DFT results

1. bare Ru(0001), surface Ru atom (bonded to H and 9 Ru, and to Al of the adsorbate; level with the adsorbate-free surface's top heavy atom) beside reacted AlHMe2 (split into CH4Al (on Ru) and CH3 (on Ru)), coverage 0.99 per nm²: RPBE ΔSCF on r2SCAN+rVV10 geometries (remark: its lab check passed, but had no case like this; other products may be lower) EB(Ru 3d5/2) (EF = 0, calibrated to one experimental line) 279.77 eV, Ru 3d5/2 binding energy shift relative to the substrate peak -0.23 eV